BeMnAlBO6 (C2) by hybrid DFT (HSE06) => Young's modulus calculated with HSE06 392 GPa, modulus of rigidity from HSE06 160 GPa, Heyd–Scuseria–Ernzerhof (HSE06) bulk modulus B 240 GPa, specific modulus of elasticity 94.1 GPa cm³/g
V(PO4)F (C2/c) by hybrid DFT (HSE06) => Young's modulus calculated with HSE06 139 GPa, modulus of rigidity from HSE06 57 GPa, Heyd–Scuseria–Ernzerhof (HSE06) bulk modulus B 82 GPa, specific modulus of elasticity 41.7 GPa cm³/g
GeO2 (P21/c) by hybrid DFT (HSE06) => Young's modulus calculated with HSE06 381 GPa, modulus of rigidity from HSE06 152 GPa, K 261 GPa [experiment: GeO2 (amorphous): Young's modulus = 43.1 GPa; GeO2 (rutile, P42/mnm): bulk modulus = 258.85 GPa (293 K, adiabatic, Hill average of single-crystal constants, ultrasonic pulse); GeO2 (tetragonal, P42/mnm): shear modulus = 150 GPa]
Al4GeO8 (Cmm2) by hybrid DFT (HSE06) => Young's modulus calculated with HSE06 332 GPa, modulus of rigidity from HSE06 135 GPa, K 203 GPa
VSi2O6 (C2/c) by hybrid DFT (HSE06) => Young's modulus calculated with HSE06 187 GPa, shear modulus 75.2 GPa, Heyd–Scuseria–Ernzerhof (HSE06) bulk modulus B 120 GPa
In5GaAl6O18 (P-31m) by hybrid DFT (HSE06) => Young's modulus calculated with HSE06 266 GPa, modulus of rigidity from HSE06 103 GPa, K 212 GPa
Ta3WMoB5O20 (I41md) by hybrid DFT (HSE06) => Young's modulus calculated with HSE06 408 GPa, modulus of rigidity from HSE06 161 GPa, K 291 GPa
SrLa2MnAl2O9 (P4/nmm) by hybrid DFT (HSE06) => Young's modulus calculated with HSE06 335 GPa, modulus of rigidity from HSE06 136 GPa, K 204 GPa
MnGa(AsO4)2 (C2) by hybrid DFT (HSE06) => Young's modulus calculated with HSE06 50 GPa, shear modulus 22.6 GPa, Heyd–Scuseria–Ernzerhof (HSE06) bulk modulus B 21 GPa, isotropic aggregate Poisson's ratio 0.099
HfB4O8 (Pnma) by hybrid DFT (HSE06) => Young's modulus calculated with HSE06 332 GPa, modulus of rigidity from HSE06 132 GPa, K 233 GPa
Mn2GaAl(AsO4)4 (P-1) by hybrid DFT (HSE06) => Young's modulus calculated with HSE06 143 GPa, shear modulus 57.7 GPa, Heyd–Scuseria–Ernzerhof (HSE06) bulk modulus B 90 GPa, isotropic aggregate Poisson's ratio 0.236
BiPuO4 (R-3m) by hybrid DFT (HSE06) => Young's modulus calculated with HSE06 173 GPa, modulus of rigidity from HSE06 64 GPa, Heyd–Scuseria–Ernzerhof (HSE06) bulk modulus B 189 GPa, specific acoustic impedance 54.6 MRayl
TiTa3WB5O20 (Imm2) by hybrid DFT (HSE06) => Young's modulus calculated with HSE06 439 GPa, modulus of rigidity from HSE06 175 GPa
Pb2NiSi2O7Br (P4bm) by hybrid DFT (HSE06) => Young's modulus calculated with HSE06 121 GPa, shear modulus 48.5 GPa, Heyd–Scuseria–Ernzerhof (HSE06) bulk modulus B 78 GPa, isotropic aggregate Poisson's ratio 0.244
LaNi6Cr7O18 (R-3) by hybrid DFT (HSE06) => Young's modulus calculated with HSE06 251 GPa, modulus of rigidity from HSE06 98 GPa, K 187 GPa